When Tb3Al2 (P4_2/mnm) is calculated with r2SCAN meta-GGA, the ΔEf is -0.39 eV/atom.
When HfNiSb (F-43m) is calculated with r2SCAN meta-GGA, the ΔEf is -0.58 eV/atom.
We ran r2SCAN meta-GGA on GaF (Pbcm) and found that its ΔEf is -1.64 eV/atom.
We ran r2SCAN meta-GGA on KBaPt4 (F-43m) and found that its ΔEf is -0.64 eV/atom.
When ThMn26Co27 (Pm-3m) is calculated with r2SCAN meta-GGA, the ΔEf is -0.11 eV/atom.
When CsLi17Nb18O36 (P-3) is calculated with r2SCAN meta-GGA, the ΔEf is -2.57 eV/atom.
When Sn7O8 (F-43m) is calculated with r2SCAN meta-GGA, the ΔEf is -1.39 eV/atom.
We ran r2SCAN meta-GGA on Ca2OSe (Pmmn) and found that its ΔEf is -2.72 eV/atom.
When ScIn7Ge7O24(CO4) (P1) is calculated with r2SCAN meta-GGA, the ΔEf is -1.88 eV/atom.
When Fe2W4O11Te2 (Cmmm) is calculated with r2SCAN meta-GGA, the ΔEf is -1.79 eV/atom.
When Ca4WSb4O13 (P4/m) is calculated with r²SCAN+rVV10, the ΔEf is -2.25 eV/atom.
We ran r2SCAN meta-GGA on V2Bi (I4/mmm) and found that its ΔEf is 0.02 eV/atom.
When Mg3AsP (P3m1) is calculated with r2SCAN meta-GGA, the ΔEf is -0.77 eV/atom.
We ran DFT-LDA on Pt2CuHg2 (Cmmm) and found that its ΔEf is -0.06 eV/atom.
When Cs2K2MgIn2As4 (Pbcm) is calculated with r²SCAN+rVV10, the ΔEf is -0.68 eV/atom.
We ran r2SCAN meta-GGA on La3Si6N11 (P4bm) and found that its ΔEf is -1.53 eV/atom.
We ran r2SCAN meta-GGA on CuTi12N10 (P2/m) and found that its ΔEf is -1.64 eV/atom.
We ran r2SCAN meta-GGA on LiSr5GdMg5O12 (P2_1) and found that its ΔEf is -2.90 eV/atom.
We ran revTPSS on ZrGa (I4_1/amd) and found that its ΔEf is -0.74 eV/atom.
We ran r²SCANh on Ti8OsSi15O48 (P1) and found that its ΔEf is -3.01 eV/atom.
When ScPd2 (P6222) is calculated with r²SCAN+rVV10, the ΔEf is -0.86 eV/atom.
We ran r²SCAN+rVV10 on (As2H4)(H2S)6(As4S4)4 (P-1) and found that its ΔEf is -0.13 eV/atom.
We ran r2SCAN meta-GGA on NaLi4Mg4Zn5BeAl5Te20 (I-4) and found that its ΔEf is -0.78 eV/atom.
When Hf2Ru5Ga2 (Cmcm) is calculated with r2SCAN meta-GGA, the ΔEf is -0.52 eV/atom.